Calculated properties

At the HSE06 level, Na5Ba2Sb3 (I4/mmm, no. 139) shows a calculated least direct gap of 1.11 eV.
According to HSE06, Ba2MgPoO6 (Fm-3m, no. 225) has a calculated least direct gap of 2.08 eV.
According to HSE06, Be(OH)2 (P42/nmc) has a calculated least direct gap of 6.64 eV.
According to r2SCAN+rVV10, Si(BO3)Cl (P21, no. 4) has a calculated least direct gap of 6.80 eV.